Simulation summary

Compound; Space group; Case; Theory; Remark; Result
reaction Mn(CF3)(CO)4⁺(g) → Mn(CO)4⁺(g) + CF3(g); -; -; ωB97M-V//ωB97X-D3(BJ); "not checked against measurements; far from the other functionals; a ground state's spin is unsure"; 0 K dissociation energy 1.23 eV
amorphous mixed oxide of indium, gallium and zinc in the atomic proportions 2:1:2; -; In atom (bonded to 6 O at 2.06 to 2.53 Å), defect-free, melt-quenched sample 5; LAK on r²SCAN geometries; "such values missed their lab check, which had only other elements; a learned potential made the glass"; ¹¹⁵In quadrupolar coupling constant C_Q -194 MHz
bare W(110); -; band of the symmetric W-C stretch of C bonded to O and three W (one mode per cell) at the reacting site after the step Mo(CO)6 → Mo(CO)5* + CO*, 1.1 nm² cell; r²SCAN+rVV10; "not checked against measurements; the product may have lower forms"; infrared intensity I⊥ (per cell, field perpendicular to the surface plane) 0.2 km/mol
V2AlC; P6_3/mmc, No. 194; interstitial O (O(i)) diffusion, along the fastest axis, which lies in the (001) plane, O2 pressure of 1 bar, dilute-solution approximation, ignoring compound phases; RPBE + harmonic transition-state theory on rescaled r²SCAN geometries and vibrations; "not checked against measurements; one saddle of the network is mostly a move of host atoms, with an assumed prefactor; beyond the dilute limit, so only a formal value"; "log₁₀ of the permeability Φ (atoms m⁻¹ s⁻¹) at 100 °C 27.8; log₁₀ of the permeability Φ (atoms m⁻¹ s⁻¹) at 400 °C 23.3; log₁₀ of the permeability Φ (atoms m⁻¹ s⁻¹) at 800 °C 21.2"
CH3OH adsorbed on Rh(111) precovered with 11.9 O per nm²; -; 1.01 nm² cell; rev-vdW-DF2; this method missed its lab check on clean surfaces; "adsorption energy (negative values indicate binding) -0.79 eV; adsorption energy relative to that on the clean surface (positive = destabilized) -0.13 eV"
4H-SiC(0001) slab whose top Si atoms each carry one OH; -; ordered monolayer of the silanetriol C6H7F9O3Si (O-H* + R-Si(OH)3 → O-Si(OH)2R* + H2O, R = 1H,1H,2H,2H-perfluorohexyl), molecules packed at 3.49 per nm², 2 to a cell; r²SCAN+rVV10 on rev-vdW-DF2 geometries; "this kind of calculation missed its lab check; on the hexagonally stacked one of this polytype's two terraces; such changes were mostly too negative; the silanes aren't cross-linked; the uncoated slab has two close forms, which differ in work function"; Φ_coated − Φ_uncoated (step in E_vac at zero band bending) 1.42 eV
alpha-quartz SiO2; P3221; N on O's site next to interstitial Na, charge +1, spin 1/2, about C1 symmetry, nucleus: N with 2 Si at 1.72 to 1.73 Å and 1 Na at 2.43 Å, part of the defect and with the most spin; PBEsol on HSE06 geometries; -; "¹⁴N Fermi contact hyperfine constant 17.9 MHz; ¹⁴N dipolar HFCC A_dip (A∥ = A_iso + 2A_dip) 36.2 MHz; ¹⁴N nuclear quadrupole coupling constant 5.14 MHz; Voronoi spin population of the atom 0.801 electrons"
bare monoclinic-phase HfO2 (-111) substrate; -; "C atom (bonded to 3 H and C; one of 2 alike) of intact adsorbed AlMe2(OiPr), areal coverage of 0.76 per square nanometer"; PBEsol ΔSCF on r²SCAN+rVV10 geometries; its lab check passed, but had no case like this; binding energy Eb of the carbon 1s level with respect to the vacuum level of the surface without adsorbates (calibrated to one measured line) 289.90 eV
Ge(100)-(2×1), with one OH and one H on each dimer, and every OH on the same side of the row, after replacing 2.3 OH per nm² by Cl; -; 1.28 nm² cell; rev-vdW-DF2//r²SCAN+rVV10; r2SCAN+rVV10 missed its lab check on level shifts; ΔV_vac relative to the unmodified surface, referenced to the bulk-like potential in the slab interior 0.66 eV
WN; Pm-3m, No. 221; Y impurity, chemical potentials bounded by the elemental phases or spontaneous vacancy formation, competing compounds not considered; PBEsol on r²SCAN geometries; not checked against measurements; "equilibrium interstitial diffusion activation energy Q in the W-rich limit, measured from its lowest-energy site 6.60 eV; equilibrium interstitial diffusion activation energy Q in the N-rich limit, measured from its lowest-energy site 6.60 eV"
reaction Mo((CH3)3CN)2Cl* + Al(CH3)3Cl* → Mo((CH3)3CN)2(CH3)Cl* + Al(CH3)2Cl* on Mo(110); -; -; RPBE//rev-vdW-DF2; "a pose with a barely broken bond is lower; the path may rise further; a lower minimum lies just before the saddle; only an estimate, as no saddle converged; further bonds break past the saddle"; activation energy Ea (reference: reactants adsorbed separately) 1.01 eV
gas-phase dissociative electron attachment e⁻ + Ge(OH)(iPr-amd) → Ge(iPr-amd) + OH⁻; -; iPr-amd: N,N'-diisopropylacetamidinato; PBE0-D3(BJ)//ωB97X-D3(BJ); not checked against measurements; 0 K thermochemical limit for the reaction 2.39 eV
Si vacancy near the HfO2/Si(001) interface; -; 0.3 Å into the Si from interface 2, the lower (001) face of Si against HfO2, at a site bonded to 2 O + 2 Si, Fermi level at the VBM of Si, against Si; HSE06; "one site in one model; the defect moves or rebonds away from this site; includes a wider rearrangement of the stack; not checked against measurements"; defect formation energy in charge state +1 2.17 eV
rearranged clean β-Ga2O3(010) + 20.4 H(ads) per nm²; -; removal of one surface atom as H2O(g), surface unit cell of 1.37 nm²; RPBE//r²SCAN+rVV10; "not checked against measurements; a rebuilt layer, which a real surface needn't reach; an upper bound"; ΔE_rem (minimum over sites found, any ligands supplied by the surface) 0.21 eV
Al8SbAs7; F-43m, No. 216; I(As), ordered alloy, 4b site with 4 Al nearest neighbors at an average distance of 2.48 Å, chemical potentials set to those of the pure elements; r²SCAN with HSE06 band edges; "not converged with the cell's size; not checked against measurements"; "defect formation enthalpy with the Fermi energy at midgap 1.96 eV; thermodynamically stable charge state at EF = E_VBM + Eg/2 2 e"
Si–O bond cleavage in SiF3-OSi(OH)3 (a cluster model of SiO2) by HF in aqueous solution; -; associative path, 1 extra explicit water, 1 M etchant; ωB97M-V/SMD//B3LYP-D4; "this method missed its lab check; rough, as its top isn't a saddle"; "gas-phase ΔEel part of the activation Gibbs energy at 25 °C -24.6 kJ/mol; implicit-solvent correction to the activation free energy at 25 °C 19.7 kJ/mol; ZPE contribution to ΔG‡ at 25 °C 3.5 kJ/mol; thermal enthalpy contribution to ΔG‡ at 25 °C 3.2 kJ/mol; activation entropy term −TΔS‡ at 25 °C 35.1 kJ/mol"